We ran hybrid DFT (HSE06) on B≡Si3 in place of •Si≡Si3 near the (001) Si/HfO2 interface (0.7 Å into the Si from interface 2, the lower (001) face of Si against HfO2) (remark: one site in one model; this method missed its lab check) and found that its isotropic 11B hyperfine splitting constant of the atom bearing the most spin density, in the -1 charge state is 51.3 MHz.